alpha-alumina, copper interstitial, direction-averaged, q = +1, n_def = 1e20 cm⁻³, carrier-phonon scattering not included by PBEsol (partly with r2SCAN force constants) + T-matrix and Boltzmann transport (remark: the same calculation in r2SCAN missed its lab check on dopants that give free carriers; the defect's scattering is probably a little low; rough, as an atom is too loosely held to be harmonic) -> lattice thermal conductivity at 300 K (with only the defect's force-constant change, as if it had no mass) 28.6 W/(m K)
C in place of one Ti atom in the top plane of the Ti(0001) surface, C relaxes off the site by rev-vdW-DF2 (remark: this method missed its lab check on pure metals; magnetic, but relaxed without spin; a whole plane shifted sideways, so it may depend on the slab's size) -> substitution energy (C taken from gaseous CH4 minus 2 H2, Ti returned to solid Ti) 0.85 eV
intermediate of the gas-phase ligand exchange Ir(acac)(CO)2 + AlCl3 → IrCl(CO)2 + Al(acac)Cl2, singlet, with both the old and the new bonds; acac: acetylacetonate by ωB97X-D3(BJ) -> Ir-O distance (bond that the reaction breaks) 2.12 Å, Ir-O Mayer bond order (bond that the reaction breaks) 0.25, Al-Cl distance (bond that the reaction breaks) 2.48 Å, Al-Cl Mayer bond order (bond that the reaction breaks) 0.50, Ir-Cl distance (bond that the reaction forms) 2.34 Å, Ir-Cl Mayer bond order (bond that the reaction forms) 0.59
PF3 adsorbed on Al/Ni-terminated NiAl(110) by rev-vdW-DF2 (remark: this method missed its lab check on binding energies) -> harmonic free energy of adsorption at 10 Pa (200 °C) 0.23 eV, harmonic free energy of adsorption at 10 Pa (300 °C) 0.48 eV, harmonic free energy of adsorption at 10 Pa (400 °C) 0.72 eV
rutile TiO₂ supercell (8 formula units) with 1 Y and 1 Sb substituting for Ti atoms, most stable configuration found, fully relaxed, C2/m symmetry, ideal rutile axes, a ≤ b by PBEsol on r2SCAN+rVV10 geometries (remark: not checked against measurements) -> mean Born effective charge of Y along a 4.19 e, mean Born effective charge of Y along b 4.19 e, mean Born effective charge of Y along c 5.19 e, mean Born effective charge of O along a -2.70 e, mean Born effective charge of O along b -2.70 e, mean Born effective charge of O along c -3.08 e
vacant O site in amorphous InGaZnO₄ (270 K/ps quench), E_F at CBM, ½O₂ as reference state, 168-atom structure no. 2 by r2SCAN (remark: a learned potential made the glass; not checked against measurements; corrected for the glass's own relaxation) -> formation energy at the most stable site (charge +2) 1.87 eV
amorphous Ta₂O₅ surface with an OH density of 4.7 nm⁻², reaction O-H* + HfCp2Cl2 → O-Hf(C5H5)2Cl* + HCl (HfCp2Cl2 = dichlorobis(cyclopentadienyl)hafnium), surface cell area 1.27 nm² by ωB97M-V//r2SCAN+rVV10 (remark: r2SCAN+rVV10 missed its lab check on barriers; one patch of a glass that a learned potential made; the slab has a lower form) -> activation barrier (from the adsorbed state) 0.82 eV, transition-state energy (relative to the separated reactants) -0.78 eV
gas-phase insertion reaction of SiCl₂ with TiCl₄ giving Ti(SiCl₃)Cl₃ by PBE0-D3(BJ)//ωB97X-D3(BJ) (remark: the same calculation in ωB97M-V missed its lab check on transition metals' reaction enthalpies) -> reaction enthalpy at 298 K -90.4 kJ/mol